Computed values

| Compound | Case | Theory | Remark | Result |
|---|---|---|---|---|
| clean Cu(111) surface | Ni atom (bonded to 4 C, and to 3 Cu of the surface) of intact adsorbed Ni(CO)4, θ = 1.14 nm⁻² | r²SCAN ΔSCF on r²SCAN+rVV10 geometries | not checked against measurements; less sure for a transition metal in a compound | work-function-corrected Ni 2p3/2 binding energy shift vs. Ni with 4 bonded C neighbours in Ni(CO)<sub>4</sub> vapour (Φ of the adsorbate-free surface added) -2.69 eV; nickel 2p3/2 chemical shift (initial-state part, relative to nickel bonded to 4 C in Ni(CO)<sub>4</sub> vapour, after adding the work function of the surface without adsorbates) -0.22 eV; final-state (FS) term of the Ni 2p3/2 CLS (ref. Ni bound to 4 C in Ni(CO)<sub>4</sub> gas, adsorbate-free surface WF added) -2.47 eV |
| bare Ni(111) | surface Ni atom (bonded to 9 Ni, and to Zn of the adsorbate; level with the adsorbate-free surface's top heavy atom; one of 3 alike) beside the adsorbed product of the step ZnEt2 → ZnEt* + Et*, coverage 1.20 per nm² | RPBE ΔSCF on r²SCAN+rVV10 geometries | its lab check passed, but had no case like this; the product may have lower forms; about the mean of a spin-split line | ΔE<sub>B</sub>(Ni 2p3/2) relative to the substrate line -0.18 eV |